Computed values

FeRhPd (I4mm)
functional: r²SCAN
permittivity at 633 nm (ε1): -12
permittivity at 633 nm (ε2): 27

NpCoBeP2 (I-4m2)
functional: r²SCAN
permittivity at 633 nm (ε1): 1.2
permittivity at 633 nm (ε2): 18

PdSi4P4 (P1)
functional: r²SCAN
permittivity at 633 nm (ε1): 16
permittivity at 633 nm (ε2): 10

CaAuSn (Imm2)
functional: r²SCAN
permittivity at 633 nm (ε1): 7.6
permittivity at 633 nm (ε2): 19

La6SbSe3S2 (C2/m)
functional: r2SCAN+rVV10
permittivity at 633 nm (ε1): 1.3
permittivity at 633 nm (ε2): 2.7

Hf6RhGa2 (P-62m)
functional: r²SCAN
permittivity at 633 nm (ε1): 4.1
permittivity at 633 nm (ε2): 19

Ca2Ga7Ge (P-4m2)
functional: r²SCAN
permittivity at 633 nm (ε1): 2.2
permittivity at 633 nm (ε2): 28

Cr2TaO6 (P-31m)
functional: r2SCAN+U
permittivity at 633 nm (ε1): 5.8
permittivity at 633 nm (ε2): 1.3

SrPd2Pt3 (P6/mmm)
functional: r²SCAN
permittivity at 633 nm (ε1): -9.8
permittivity at 633 nm (ε2): 22

Y6Ru5Zn (Cmmm)
functional: r²SCAN
permittivity at 633 nm (ε1): -4.5
permittivity at 633 nm (ε2): 13

HfPtAl5 (P4/mmm)
functional: r²SCAN
permittivity at 633 nm (ε1): -2.1
permittivity at 633 nm (ε2): 20

Ti3Nb3GeSi2 (P-62m)
functional: r²SCAN
permittivity at 633 nm (ε1): -3.7
permittivity at 633 nm (ε2): 30